Computed values

wurtzite CdSe (space group P63mc), -1% uniaxial strain along [1-100]
functional: PBEsol
strain energy Es: 0.400 meV/atom
uniaxial stress σ (positive in tension): -0.413 GPa

Zr3S2Se4 (space group R3), +1% uniaxial strain along [0001]
functional: GFN1-xTB (tight binding)
remark: doubtful: it relaxed to a cell whose proportions differ from the given one's by over 8%
strain energy Es: 0.321 meV/atom
uniaxial stress σ (positive in tension): 0.444 GPa

B3N2P (space group I-4m2), uniaxial strain ε = +1.5% along [100]
functional: PET-OMat-S (machine-learned potential)
strain energy Es: 2.630 meV/atom
uniaxial stress σ (positive in tension): 7.023 GPa

CaMg3Se4 (space group Cm), uniaxial strain ε = -2.4% along [010]
functional: PBEsol
strain energy Es: 1.659 meV/atom
uniaxial stress σ (positive in tension): -0.793 GPa

FeN4 (iron tetranitride) (space group P-1), -3% biaxial strain parallel to (001)
functional: PET-OMat-S (machine-learned potential)
strain energy Es: 28.53 meV/atom
direction-averaged in-plane stress σip (positive for tension): -21.75 GPa

NiPtAg2O4 (space group P2/m), uniaxial strain ε = -1.5% along [010]
functional: PBEsol
strain energy Es: 1.791 meV/atom
uniaxial stress σ (positive in tension): -3.058 GPa

Co2HfSi2 (space group I4/mmm), +2% biaxial strain parallel to (110)
functional: PET-OMat-S (machine-learned potential)
strain energy Es: 12.05 meV/atom
direction-averaged in-plane stress σip (positive for tension): 7.026 GPa

MgAg2GeSe4 (space group I-4), uniaxial strain ε = -0.8% along [100]
functional: PBEsol
strain energy Es: 0.127 meV/atom
uniaxial stress σ (positive in tension): -0.199 GPa

PtS2 (platinum(IV) sulfide) (space group R-3m), -1.2% biaxial strain parallel to (0001)
functional: rev-vdW-DF2
strain energy Es: 3.652 meV/atom
direction-averaged in-plane stress σip (positive for tension): -2.472 GPa

RaAuSeF (space group P4/nmm), -0.5% biaxial strain parallel to (110)
functional: PET-MAD-S 1.6 (machine-learned potential)
strain energy Es: 0.167 meV/atom
direction-averaged in-plane stress σip (positive for tension): -0.188 GPa

HgBeZn2S2Se2 (space group P2), sheared by +1.5% between the [001] and [010] axes
functional: PBEsol
strain energy Es: 0.570 meV/atom
stress in shear: 0.586 GPa

tetragonal strontium dicarbide, +0.5% biaxial strain parallel to (100)
functional: r2SCAN
strain energy Es: 0.368 meV/atom
direction-averaged in-plane stress σip (positive for tension): 0.682 GPa

trigonal selenium, sheared by +3.38% between the [0001] and [1-100] axes
functional: r2SCAN+D3(BJ)
strain energy Es: 2.190 meV/atom
stress in shear: 0.774 GPa

NbO (space group Pm-3m), +3% biaxial strain in the (110) plane
functional: SevenNet-0 (machine-learned potential)
strain energy Es: 16.82 meV/atom
direction-averaged in-plane stress σip (positive for tension): 6.933 GPa

Ba4RhAsBrCl (space group P2/m), uniaxial strain ε = -1% along [010]
functional: r2SCAN
strain energy Es: 0.457 meV/atom
uniaxial stress σ (positive in tension): -0.407 GPa

Pb3SnSTe3 (space group R3m), -2% uniaxial strain along [0001]
functional: r2SCAN
strain energy Es: 1.742 meV/atom
uniaxial stress σ (positive in tension): -0.786 GPa

LiVF6 (space group C2/m), uniaxial strain ε = -1.2% along [001]
functional: r2SCAN+D3(BJ)
strain energy Es: 0.182 meV/atom
uniaxial stress σ (positive in tension): -0.434 GPa

marcasite iron(II) disulfide (space group Pnnm), +0.75% biaxial strain parallel to (001)
functional: WC
strain energy Es: 1.516 meV/atom
direction-averaged in-plane stress σip (positive for tension): 2.718 GPa

Sn2PtS3Se3 (space group P3m1), [0001] axis strained by +2.4%, remaining dimensions unchanged
functional: PET-OMat-S+D3(BJ) (machine-learned potential)
strain energy Es: 1.346 meV/atom
uniaxial stress σ (positive in tension): 0.722 GPa

Ta7Pt (space group I4/mmm), uniaxial strain ε = -1.5% along [100]
functional: EAM (force field)
strain energy Es: 2.248 meV/atom
uniaxial stress σ (positive in tension): -2.650 GPa

TiSi3C4 (space group Pmm2), +1% biaxial strain parallel to (001)
functional: GFN1-xTB (tight binding)
strain energy Es: 2.006 meV/atom
direction-averaged in-plane stress σip (positive for tension): 2.805 GPa

γ-tungsten(VI) oxide, uniaxial strain ε = -1% along [100]
functional: r2SCAN
remark: doubtful: the cell's symmetry or starting geometry may have kept it from a lower structure
strain energy Es: -0.313 meV/atom

Li2RaGeSe4 (space group I-42m), +1.6% biaxial strain parallel to (001)
functional: r2SCAN
strain energy Es: 2.744 meV/atom
direction-averaged in-plane stress σip (positive for tension): 1.008 GPa

post-perovskite magnesium metagermanate (space group Cmcm), -2% biaxial strain parallel to (010)
functional: r2SCAN
strain energy Es: 11.81 meV/atom
direction-averaged in-plane stress σip (positive for tension): -10.80 GPa

zinc-blende beryllium selenide (space group F-43m), +1.2% biaxial strain parallel to (111)
functional: GFN1-xTB (tight binding)
strain energy Es: 3.381 meV/atom
direction-averaged in-plane stress σip (positive for tension): 2.577 GPa

ZnAl2O4 spinel (space group Fd-3m), -2.25% uniaxial strain along [111], other dimensions held
functional: r2SCAN+D3(BJ)
strain energy Es: 6.282 meV/atom
uniaxial stress σ (positive in tension): -9.687 GPa

Sc3Pt2Al (space group Immm), -3% biaxial strain parallel to (001)
functional: MACE-MPA-0 (machine-learned potential)
strain energy Es: 19.22 meV/atom
direction-averaged in-plane stress σip (positive for tension): -5.570 GPa

MgZnTe2 (space group P-4m2), -2.25% biaxial strain parallel to (001)
functional: PET-OMAD-S+D3(BJ) (machine-learned potential)
strain energy Es: 4.511 meV/atom
direction-averaged in-plane stress σip (positive for tension): -1.122 GPa

CsCl-type CoGa, [001] axis strained by +2%, remaining dimensions unchanged
functional: SG4
strain energy Es: 2.978 meV/atom
uniaxial stress σ (positive in tension): 4.394 GPa

Zn2Cd4SeTe5 (space group P3m1), +3% biaxial strain parallel to (0001)
functional: PBEsol
strain energy Es: 13.26 meV/atom
direction-averaged in-plane stress σip (positive for tension): 2.209 GPa

B2 cobalt aluminide (space group Pm-3m), sheared by +2.4% between the [110] and [001] axes
functional: PET-MAD-S 1.6 (machine-learned potential)
strain energy Es: 3.203 meV/atom
stress in shear: 3.851 GPa

Ge3Si11 (space group R3m), uniaxial strain ε = +1.6% along [1-100]
functional: PBEsol
strain energy Es: 2.477 meV/atom
uniaxial stress σ (positive in tension): 2.415 GPa